Calculated properties

Ag2GeS3 (Cmc21) | SevenNet-0 (machine-learned potential) (remark: without LO-TO splitting) | top optical phonon: 385 cm-1
Mg3VRh4 (P4/mmm) | DFT-r2SCAN | resistivity from phonons at 300 K (in the basal plane): 10.39 μΩ cm | resistivity from phonons at 300 K (along c): 6.359 μΩ cm | electron-phonon coupling constant λ: 0.143 | electrons' mean free path at 300 K: 21.17 nm
layered hexagonal MgMoN2, (10-10) plane strained biaxially by +4.5% | DD-r2SCANH | calculated band gap: 1.26 eV
cesium hexafluoroaurate(V) (CsAuF6) (R-3) | DFT-r2SCAN | static permittivity: 4.4
Fe2Pd7 (Fmmm) | EAM (force field) | volume: 14.1 Å³/atom
Hf4Si2CN (P-3m1) | DFT (LDA) | density of states within about 0.2 eV of the Fermi level: 0.348 states/eV per atom
PdCu3 (I4/mmm) | DFT (LDA) | density of states within about 0.2 eV of the Fermi level: 0.322 states/eV per atom | mean Fermi velocity: 8.017 10⁵ m/s
Al3AsSb2 (I-4m2), +3% strain along [001], no Poisson relaxation | PBEsol+D3(BJ) | calculated smallest direct gap: 0.879 eV
magnesium metasilicate post-perovskite (Cmcm), applied [010]–[100] shear of +2.25% | DFT-HSE06 | mean distance to the nearest neighbour: 1.835 Å | shortest distance from O to its first shell of neighbours: 1.788 Å | longest distance from O to its first shell of neighbours: 1.808 Å
Al4PAsSb2 (P-4m2) | SCAN+rVV10 | hole mass (harmonic mean over directions): 0.234 m_e
Ga2AlN3 (I-4m2), ε_[110] = -0.8%, uniaxial | DFT-PBEsol | lowest optical phonon at the zone centre (negative if imaginary): 171.9 cm⁻¹ | mean lattice thermal conductivity at 300 K: 115.6 W/(m K) | lattice thermal conductivity across the c axis at 300 K: 132.5 W/(m K) | mean lattice thermal conductivity at 300 K with a single isotope of each element: 126.2 W/(m K)
hafnium monosulfide (HfS) (I41md) | MACE-MPA-0 (machine-learned potential) | energy of formation: -1.39 eV/atom
VMn2 (I4/mmm) | DFT-PBEsol (remark: without LO-TO splitting) | top optical phonon: 344 cm-1
europium dicarbide (EuC2) (I4/mmm) | mBEEF | density of states within about 0.2 eV of the Fermi level: 1.827 states/eV per atom | mean Fermi velocity: 0.566 10⁵ m/s | spin polarisation near the Fermi level: 95.89 % | largest spin moment on one atom: 6.621 μB
Cs2SnSe3 (Cmcm) | DFT-HSE06 (remark: without LO-TO splitting) | top optical phonon: 250 cm-1
KPS (P21/m) | DFT (LDA) (remark: without LO-TO splitting) | top optical phonon: 551 cm-1